## [Pt(C2H4NO2)(OH)(H2O)] in water, square planar, singlet, ligand bound by 1 amine N and 1 carboxyl O; ligand, in any protonation state: glycinate
B3LYP-D4/C-PCM with 12 explicit outer waters results
mean bond length from Pt to the ligand's amine N: 2.024 Å
mean bond length from Pt to the ligand's carboxyl O: 2.042 Å
mean bond length from Pt to hydroxide: 2.011 Å
mean bond length from Pt to water: 2.094 Å
number of hydrogen bonds donated to the outer waters: 4
number of hydrogen bonds accepted from the outer waters: 4